First-principles data

Within optB88-vdW//rev-vdW-DF2, the overall reaction TiI4 (g) + 2SiHCl3 (g) + 4H2 (g) → TiSi2 (s) + 6HCl (g) + 4HI (g) (remark: this method missed its lab check, putting depositions too far uphill) is found to have an electronic contribution to the reaction energy of 8.04 eV, a Δ_rG at 200 °C, p_i = 1 bar for every gas of 5.90 eV, a Δ_rG at 300 °C, p_i = 1 bar for every gas of 5.49 eV and a Δ_rG at 400 °C, p_i = 1 bar for every gas of 5.07 eV.

a Ga vacancy near the interface of pseudomorphic Al0.25Ga0.75N on GaN(0001) (3.6 Å into the GaN from interface 1, the Ga face, (0001), of GaN against Al0.25Ga0.75N, at a site bonded to 4 N) was studied in TASK (remark: one site in one model; shallow levels aren't counted; the defect moves or rebonds away from this site), where its thermodynamically stable charge state for E_F at the GaN valence band maximum equals 3 e and its q(E_F = E_CBM), GaN equals -3 e.

Within HSE06 on r2SCAN geometries, a Zn atom (bonded to 5 O at 2.02 to 2.14 Å) in amorphous indium zinc oxide with an atomic In:Zn ratio of 1:3 (melt-quench model no. 5, without defects) (remark: such values missed their lab check; a learned potential made the glass; the sign means little, as η is near 1) is found to have a ⁶⁷Zn NQCC (C_Q) of -14.6 MHz.

Within r2SCAN+rVV10, the etch step (*Ge)Ge(OH)3 + HF(g) → *GeH + GeF(OH)3(g) (HF breaking the last Ge-Ge back bond) on Ge(111), with one H on each top Ge atom (1.25 nm² cell) (remark: its k-points omit Γ, so the gap may be too wide) is found to have an E_LUMO − E_vac of the slab (after the step, any gaseous product desorbed) of -3.20 eV.

polar orthorhombic (Pca21) ZrO2 with La on 3.12% of the cation sites and Cl on 1.56% of the anion sites (stress-free, one quasi-random Zr31LaO63Cl cell, uniform polarization reversal with the polar and spacer layers swapping roles) was studied in DFT-LDA (remark: not checked against measurements), where its end-point energy difference of the switching path (final minus initial) at fixed dopant arrangement equals 32.5 meV per formula unit and its P_s along c (ΔP/2) equals 51.4 μC/cm2.

A C atom (in C6H14O3V; bonded to 3 H and C; one of 4 alike) of the adsorbed product of the step O-H* + VO(OiPr)3 → O-VO(OiPr)2* + iPrOH on surface-hydroxylated (0001) α-Al2O3 (areal density of bridging OH = 15.3 nm⁻²) (surface coverage 0.73 nm⁻²) was studied in r2SCAN on r2SCAN+rVV10 geometries (remark: the product may have lower forms), where its Bader effective charge of carbon in the ground state equals 0.04 e, its Bader charge on core-ionised C, counting the hole's positive charge equals -1.10 e, its increase in the adsorbate's Bader electron population with the core hole (an overestimate of the charge transfer) equals 0.15 and its range of initial-state C 1s core-level shifts among like atoms (max − min) equals 0.27 eV.

S on O's site next to a vacancy of Si in α-quartz SiO2 (P3221) (charge +1, spin 1/2, about C1 symmetry, nucleus: Si with 4 O at 1.59 to 1.66 Å, 2.91 Å from the atom with the most spin) was studied in PBEsol on HSE06 geometries (remark: this charge is never the stable one; the isotropic part lacks core polarization), where its isotropic HFCC of ²⁹Si equals -11.6 MHz and its b(²⁹Si) (A∥ = a + 2b) equals -1.09 MHz.

Within r2SCAN ΔSCF on r2SCAN+rVV10 geometries, a C atom (in a molecule with no bond to the surface; bonded to 2 H and 2 C; 2.4 Å above the adsorbate-free surface's top heavy atom) of intact adsorbed Ru(EtCp)2 on a-Si3N4 with 4.3 NH2 sites and 4.3 NH sites per nm² of surface (surface coverage 0.86 nm⁻²) (remark: its lab check passed, but had no case like this; one small patch, and a learned potential made the glass; the surface is metastable, as it has a lower form) is found to have a C 1s BE (vs. E_vac of the adsorbate-free surface, one-point calibration to experiment) of 289.54 eV.

Within DD-r2SCAN, Na on Mg's site next to Sc on Mg's site in MgO (Fm-3m) (in its lowest form at each charge) (remark: not checked against measurements) is found to have a lowest eigenvalue of the elastic dipole tensor in charge state 0 (positive for lattice expansion) of 9.3 eV, an intermediate principal elastic dipole component, charge 0 (sign convention: positive = expansive) of 9.3 eV and a largest principal value of the elastic dipole tensor in charge state 0 (positive for lattice expansion) of 9.9 eV.

Within r²SCAN, oxygen vacancy near the Al2O3/Si(001) interface (1.0 Å into the amorphous Al2O3 from interface 2, the lower (001) face of Si against Al2O3, at a site bonded to 2 Al + 1 Si, Fermi level at the VBM of Si, against O2 molecules) (remark: one site in one model; a nearby site is lower; a lower state of another sort isn't counted; not checked against measurements) is found to have an E^f (q = 0) of 4.70 eV.

Within HISS, Ge on Si's site next to Zn on Si's site in diamond cubic Si (Fd-3m) (net spin 2 μB at charge 0 and 1 μB at charge -1) (remark: the spin is unsure; this method missed its lab check) is found to have a (0/−) thermodynamic transition level above the valence band edge of 0.44 eV and a (0/−) thermodynamic transition level below the conduction band edge of 0.98 eV.

Within rev-vdW-DF2, a single Pt adatom on monolayer h-BN under 3% of biaxial tension (remark: the same calculation in r2SCAN+rVV10 missed its lab check on barriers) is found to have an E_d (hopping, easiest direction) of 0.765 eV.

The reaction Si-Si + H2 → Si-H + H-Si of one molecule with one Si-Si bond in amorphous Si40O70 cell representing SiOₓ at x = 1.75 (averaged over 2 representative bonds) was studied in r2SCAN+rVV10 (remark: barely checked against measurements; the glass is a bond-switching model; probably about 0.2 eV too low, to judge by coupled cluster on molecules; many such bonds gave no path), where its ΔE‡ (relative to the separated gas molecule and glass) equals 2.48 eV and its barrier height from the molecule's lowest-energy configuration adjacent to the bond equals 2.58 eV.

RhCl(CO)2* → RhCl(CO)* + CO* on Rh(211) with 7.5 CO/nm² preadsorbed (A = 1.07 nm²) was studied in rev-vdW-DF2 (remark: this method missed its lab check on clean surfaces' barriers; the saddle has no imaginary mode on a rigid slab; any barrier to entering the layer is left out; the saddle is mainly another motion than the bond's breaking), where its E_TS relative to the gas-phase reactant equals -3.42 eV.

the reaction Ir(Me-amd)(CO)2* + O* → Ir(CH3NC(CH3)NCH2)(CO)2* + OH* on Ir(111) precovered with 7.4 O per nm² (1.61 nm² cell, Me-amd: N,N'-dimethylacetamidinate) was studied in optB88-vdW//rev-vdW-DF2 (remark: the same calculation in rev-vdW-DF2 missed its lab check on clean surfaces' barriers), where its E_a relative to separately adsorbed reactants equals 0.97 eV.

An In atom (neighbours O at 2.06, 2.08, 2.10, 2.19 and 2.20 Å; nearest metal Ga at 3.24 Å; 2.18 Å from the defect) at an O vacancy (charge +2; the missing O was bonded to 4 In; nearest metals In at 2.2 Å, In at 2.4 Å, In at 2.7 Å, In at 2.7 Å and In at 3.3 Å) in amorphous indium gallium oxide with an atomic In:Ga ratio of 3:1 was studied in r²SCAN (remark: such values missed their lab check, which had only other elements; a learned potential made the glass; includes a lasting rearrangement of the glass), where its indium-115 quadrupolar coupling C_Q equals 222 MHz and its quadrupolar asymmetry parameter η_Q equals 0.85.

Within BEEF-vdW on rescaled rev-vdW-DF2 geometries, O migration toward the Sc-terminated (010) face of ScSi from below (axes c < a < b, weakest-bound atom of a 5.2 O atoms/nm² adlayer (3 per cell), others kept on the surface, from its most stable site 2.15–4.3 Å deep to its most stable site within 2.15 Å below the surface) (remark: not checked against measurements; metastable, as a structure with a displaced host atom lies lower; the saddle leads to a state with a displaced host atom) is found to have an E_a (overall, without ZPE) of 0.75 eV.

an O vacancy with added H near the interface of amorphous HfO2 on amorphous SiO2 (model 2) (0.3 Å into the amorphous HfO2 from interface 1) was studied in r²SCAN (remark: one site in one model; a lower structure may be missing; not checked against measurements), where its binding energy versus interstitial H 3.9 Å into amorphous SiO2, positive if bound, E_F at the center of the a-HfO2 band gap equals 0.59 eV.

(CH3)2NNH2* dissociation into N(CH3)2* and NH2* on Mo(110) with 2.9 preadsorbed (CH3)3CN per nm² (A = 1.75 nm²) was studied in rev-vdW-DF2 (remark: this method missed its lab check on clean surfaces' barriers), where its transition-state energy relative to the adsorbed reactant equals 0.34 eV.

A Zn atom (bonded to 4 O; to 5 O without the defect; 3.90 Å from the defect) at an O vacancy (charge 0; the missing O was bonded to 4 Zn; nearest metals Zn at 1.5 Å, Zn at 1.7 Å, Zn at 2.4 Å, Zn at 2.9 Å and Zn at 3.0 Å) in amorphous gallium zinc oxide with an atomic Ga:Zn ratio of 1:5 was studied in r²SCAN (remark: not checked against measurements; a learned potential made the glass; includes a lasting rearrangement of the glass; with the core hole its sign may differ), where its Zn 1s BE shift (initial state only) vs. mean Zn BE of the defect-free film equals -0.17 eV and its initial-state zinc 1s core-electron binding energy minus that of the same atom without the defect equals 0.11 eV.

The band of the C-H stretch of CH3 bonded to N (the lower in wavenumber of 2 such; one mode per cell) at the reacting site after the step SiMe3(NMe2) → SiMe3* + NMe2* on bare InP(110) (1.5 nm² cell) was studied in GGA-PBEsol (remark: not checked against measurements; the product may have lower forms), where its IR band intensity per simulation cell (electric field along the surface normal) equals 13 km/mol.

The band of the bend of OH bonded to two Zr (mixed with the symmetric Zr-O stretch of OH bonded to two Zr; antisymmetric Zr-O stretch of OH bonded to two Zr; the 4th highest in wavenumber of 4 such; one mode per cell) at the reacting site before the step O-H* + SiMe3(NMe2) → O-SiMe3* + HNMe2 on hydroxylated (001) face of monoclinic-phase ZrO2 with bridge-bonded OH at an areal density of 7.5 nm⁻² (simulation cell of 1.1 nm²) was studied in GGA-PBEsol (remark: not checked against measurements; less sure, as it couples to atoms that were held), where its IR band intensity per simulation cell (electric field along the surface normal) equals 0.5 km/mol.

the gas-phase ion-pair formation e⁻ + Ni(OH)(dmap) → Ni(dmap)⁺ + OH⁻ + e⁻ (dmap: 1-dimethylamino-2-propoxo) was studied in PBE0-D3(BJ)//ωB97X-D3(BJ) (remark: not checked against measurements), where its thermodynamic threshold (T = 0 K) equals 8.83 eV.

Cl_C in 4H-SiC (P6_3mc) (4H polytype, charge +2, Cs symmetry, atom: the defect's Cl, with 4 Si as neighbours) was studied in HSE06 at r2SCAN's lattice, where its Einstein frequency along the stiffest axis (all other atoms fixed) equals 296 cm⁻¹.

an isolated S adatom on a 1T-PtS2 monolayer was studied in r2SCAN+rVV10, where its nearest-neighbor S distance at the lowest-energy site equals 1.92 angstrom, its z_ad − z_top(clean) at the lowest-energy site equals 1.86 angstrom, its atoms-in-molecules (AIM) charge at the lowest-energy site equals -0.11 e and its absolute value of the Hirshfeld-projected spin moment on the adatom, most stable site equals 0.00 μB.

InMe3 adsorbed on AlN(10-10), with one F on each top Al and one H on each top N (molecular adsorbate, areal density 1.08 nm⁻²) was studied in r2SCAN+rVV10, where its adsorption-induced deformation energy of the surface equals 0.04 eV, its adsorbate preparation energy equals 0.05 eV, its interaction energy of adsorbate and substrate frozen in their adsorbed geometries equals -0.89 eV and its non-local van der Waals contribution to the adsorption energy equals -0.36 eV.

Within RPBE on r2SCAN geometries, Os_N in hexagonal TaN (P-62m) (element-rich limits at μ_i = μ_i(pure element) or where a vacancy formation energy reaches zero, other compounds neglected) (remark: not checked against measurements; may not be converged with the cell's size) is found to have a heat of solution of bulk osmium at the Ta-rich limit of 5.83 eV and a heat of solution of bulk osmium at the N-rich limit of 7.80 eV.

An O atom (bonded to 2 In and 2 Zn; 2.92 Å from the defect) at interstitial H (charge +1; as a hydroxyl; nearest metals Zn at 2.5 Å, Zn at 2.6 Å, Zn at 2.6 Å, In at 2.6 Å and In at 2.8 Å) in amorphous In-Zn oxide (In:Zn = 1:1) was studied in HSE06 on r2SCAN geometries (remark: such values missed their lab check; a learned potential made the glass), where its ¹⁷O quadrupole coupling C_Q (eQV_zz/h) equals -2.14 MHz.

the gas-phase reaction RuF5 + HI → RuF4I + HF was studied in ωB97X-D3(BJ), where its entropy change from the separated reactants to the quartet transition state at 298 K and 1 bar equals -146.8 J/(mol K) and its zero-point contribution to the activation enthalpy from separated reactants, quartet path equals 0.9 kJ/mol.

Within ωB97M-V/C-PCM//B3LYP-D4, aqueous-phase Si–O bond scission in the SiO2 cluster model Si(OSiH3)2(OH)-OH by HO2⁻ without O–O cleavage in the anion (3 extra explicit H2O, [etchant] = 1 M, associative pathway) (remark: this method missed its lab check) is found to have a ΔG of the reactant complex vs. separated reactants (25 °C) of -22.1 kJ/mol, a ΔG of TS1 for Si-O bond formation at 25 °C with respect to the separate reactants of 21.9 kJ/mol, a G(first intermediate, adduct) − G(separated reactants) at 25 °C of -2.5 kJ/mol, a Gibbs free energy of the second intermediate (adduct) relative to the separated reactants at 25 °C of 42.8 kJ/mol, a free energy of the third transition state (Si-O bond breaking) with respect to the isolated reactants at 25 °C of 47.0 kJ/mol and a ΔG(separated reactants → product complex) at 25 °C of -6.8 kJ/mol.

Mn_Si in orthorhombic Si2N2O (Cmc2_1) (charge +1, spin 1, about C1 symmetry, nucleus: Mn with 1 O at 1.68 Å and 3 N at 1.75 to 1.76 Å, part of the defect and with the most spin) was studied in HSE (remark: transition-metal guests' couplings missed their lab check; the orbital term is left out, and may be large), where its smallest-magnitude principal value of the ⁵⁵Mn hyperfine tensor equals -40.1 MHz, its principal value of A(⁵⁵Mn) with the second-largest magnitude equals -78.6 MHz, its ⁵⁵Mn principal hyperfine coupling constant (largest in magnitude) equals -141 MHz and its core contribution to the isotropic hyperfine coupling A_iso(⁵⁵Mn) equals -235 MHz.

the aqueous species Ce(C3H3O4)(H2O)7³⁺ (tricapped trigonal prismatic, singlet, ligand bound by 2 carboxyl O, protonated at carboxyl O; ligand, in any protonation state: malonate) was studied in ωB97M-V/SMD//B3LYP-D4 with no outer waters, where its min. WBI, Ce–O(ligand carboxyl) equals 0.40, its highest WBI among the bonds from Ce to the ligand's carboxyl O atoms equals 0.94, its minimum cerium–water Wiberg bond index equals 0.38 and its highest WBI among the Ce–H2O bonds equals 0.43.